First-principles data

Mg4SSe2Te (Fmm2) / N12 / 50th-percentile optical transition energy 5.933 eV